DFT results

r2SCAN gives ordered Cu2GeTe1.5Se1.5 (P1) a density of 5.858 g/cm³, a mean distance to the nearest neighbour of 2.439 Å, a lattice constant a of 6.760 Å, a lattice constant b of 6.995 Å, a lattice constant c of 7.018 Å and a mean distance from Se to its 4 nearest neighbours of 2.410 Å.
PBEsol predicts that ordered FeCo2Si0.5Ge1.5 (Pmm2) has a density of 8.152 g/cm³, a mean distance to the nearest neighbour of 2.363 Å, a lattice constant a of 3.711 Å, a lattice constant b of 4.905 Å, a lattice constant c of 6.639 Å and a mean distance from Ge to its 6 nearest neighbours of 2.415 Å.
r2SCAN predicts that Sr2Mg2Zn3AuGa4 (Cm) has a density of 5.963 g/cm³, a mean distance to the nearest neighbour of 2.718 Å, a lattice constant a of 16.75 Å, a lattice constant b of 4.382 Å, a lattice constant c of 7.635 Å and a β of the conventional cell of 117.1 °.
r2SCAN+D3(BJ) gives ordered As2Te0.5S2.5 (Cm) a density of 4.298 g/cm³, a mean distance to the nearest neighbour of 2.388 Å, a lattice constant a of 13.53 Å, a lattice constant b of 3.644 Å, a lattice constant c of 9.235 Å and a β of the conventional cell of 94.24 °.
PBEsol gives Ce2TeSeCl2 (P4mm) a density of 6.218 g/cm³, a mean distance to the nearest neighbour of 2.981 Å, a mean distance from Te to its 13 nearest neighbours of 3.490 Å and a mean distance from Se to its 13 nearest neighbours of 3.480 Å.
r2SCAN+D3(BJ) gives ordered Al0.75In0.25Se (Cm) a density of 4.099 g/cm³, a mean distance to the nearest neighbour of 2.455 Å, a lattice constant a of 16.70 Å, a lattice constant b of 3.800 Å, a lattice constant c of 6.590 Å and a β of the conventional cell of 97.61 °.
r2SCAN gives VAl2Fe (Fmmm) a density of 4.872 g/cm³, a mean distance to the nearest neighbour of 2.674 Å, a mean distance from Al to its 12 nearest neighbours of 2.686 Å and a mean distance from Fe to its 12 nearest neighbours of 2.686 Å.
r2SCAN gives CeYRh2P2 (Pc) a density of 7.307 g/cm³, a mean distance to the nearest neighbour of 2.562 Å, a lattice constant a of 5.609 Å, a lattice constant b of 5.608 Å, a lattice constant c of 7.715 Å and a β of the conventional cell of 111.5 °.
HSE06 predicts that CsTiSe2 (C2/c) has a density of 3.837 g/cm³, a mean distance to the nearest neighbour of 2.801 Å, a lattice constant a of 7.960 Å, a lattice constant b of 13.05 Å, a lattice constant c of 6.092 Å and a β of the conventional cell of 112.1 °.
HSE06 gives Rb2ZrBr3Cl3 (Fmm2) a density of 3.331 g/cm³, a mean distance to the nearest neighbour of 2.802 Å, a lattice constant a of 10.52 Å, a lattice constant b of 10.78 Å, a lattice constant c of 10.70 Å and a mean distance from Br to its nearest neighbour of 2.638 Å.
r2SCAN gives Ca2CdCuO4 (Cmmm) a density of 5.114 g/cm³, a mean distance to the nearest neighbour of 2.105 Å, a mean distance from Cu to its 4 nearest neighbours of 1.955 Å and a mean distance from Cd to its 4 nearest neighbours of 2.121 Å.
r2SCAN gives Cu8GaSi2 (Immm) a density of 7.792 g/cm³, a mean distance to the nearest neighbour of 2.415 Å, a lattice constant a of 3.836 Å, a lattice constant b of 6.203 Å, a lattice constant c of 11.36 Å and a mean distance from Si to its 10 nearest neighbours of 2.466 Å.
r2SCAN gives PdAu5Cu4 (Cmmm) a density of 15.02 g/cm³, a mean distance to the nearest neighbour of 2.663 Å, a mean distance from Au to its 12 nearest neighbours of 2.811 Å and a mean distance from Pd to its 12 nearest neighbours of 2.713 Å.
HSE06 gives Ca3Bi3As2PSe3 (Cm) a density of 6.034 g/cm³, a mean distance to the nearest neighbour of 2.860 Å, a lattice constant a of 7.250 Å, a lattice constant b of 12.55 Å, a lattice constant c of 7.446 Å and a β of the conventional cell of 108.9 °.
r2SCAN predicts that ScHfZr2Ti4 (Amm2) has a density of 6.119 g/cm³, a mean distance to the nearest neighbour of 2.980 Å, a lattice constant a of 4.836 Å, a lattice constant b of 6.247 Å, a lattice constant c of 10.73 Å and a mean distance from Zr to its 12 nearest neighbours of 3.072 Å.
HSE06 gives Sb4SiSe2S6 (R3m) a density of 4.148 g/cm³, a mean distance to the nearest neighbour of 2.422 Å, a lattice constant a of 7.897 Å, a lattice constant c of 19.25 Å, a mean distance from Se to its nearest neighbour of 2.505 Å and a mean distance from S to its nearest neighbour of 2.334 Å.